Compound; Space group; Theory; Remark; Formation energy from the elements [eV per atom]
tetragonal Ti8Re; I4/mmm; DFT-HSE06; -; 0.0
rhombohedral PtAuAg2; R-3m; BEEF-vdW; doubtful: it includes the strain energy of another functional's geometry; 0.0
monoclinic CaPb2Te3; C2/c; DFT-r2SCAN; -; -1.0
orthorhombic PbAg2GeO4; I222; DFT-HSE06; doubtful: it includes the strain energy of another functional's geometry; -0.9